DFT results

According to DFT-r2SCAN, Zr6RuO (P-1) has a ratio of the second-largest to the largest principal plasma energy of 0.81, a planar-surface αs of 43 %, a daylight transmittance at a film thickness of 10 nm of 19 %, a −ε1/ε2 at 633 nm of 0.00, a 633 nm reflectivity of 55 % and a polarization-dependent reflectance difference (633 nm) of 6 points. At the DFT-r2SCAN level, Li₃CdTl₂ (P4/mmm) shows a magnetic moment per atom of 0.00 Bohr magnetons per atom. According to DFT-r2SCAN, Mg2SeS (Pna21) (temperature: 300) has a lattice thermal conductivity along the most conductive direction at 300 K (BTE, r2SCAN) of 12.47 W/m-K, an isotope-pure κph at T = 300 K, averaged over directions (BTE, r2SCAN) of 11.84 W/m-K, a proportion of heat-carrying phonon scattering due to four-phonon interactions in an r2SCAN BTE calculation at 300 K of 9.2 %, a phonon mean-free-path at a normalised accumulated thermal conductivity of 0.5 at 300 K (Peierls–Boltzmann equation, r²SCAN) of 112.1 nm, a lattice thermal conductivity κa at 300 K from r2SCAN BTE calculations of 10.53 W/m-K and a κL along b at 300 K (r2SCAN, phonon BTE) of 10.86 W/m-K. According to DFT-r2SCAN, CrNi9Ge2 (P4/mmm) has a calculated energy gap of 0.00 eV.